{"compound": "single Zn adatom on 4H-SiC(0001), with one H on each top Si atom", "system": "no chemical reaction with the support", "method": "HSE06+D3(BJ)//r²SCAN+rVV10", "remark": "the same calculation in r2SCAN+rVV10 missed its lab check", "adatom adsorption energy vs. free atom, sign chosen so that positive means bound [eV]": 0.24}
{"compound": "Mn monomer on bare GaAs(110)", "system": "no chemical reaction with the support", "method": "rev-vdW-DF2", "remark": "the same calculation in r2SCAN+rVV10 missed its lab check", "adatom adsorption energy vs. free atom, sign chosen so that positive means bound [eV]": 2.15}
{"compound": "isolated Re adatom on Cu(111)", "system": "no chemical reaction with the support", "method": "RPBE", "remark": "the same calculation in r2SCAN+rVV10 missed its lab check", "adatom adsorption energy vs. free atom, sign chosen so that positive means bound [eV]": 2.28}
{"compound": "single Fe atom adsorbed on monolayer 1T-HfS₂", "system": "no chemical reaction with the support", "method": "rev-vdW-DF2", "remark": "the same calculation in r2SCAN+rVV10 missed its lab check", "adatom adsorption energy vs. free atom, sign chosen so that positive means bound [eV]": 3.88}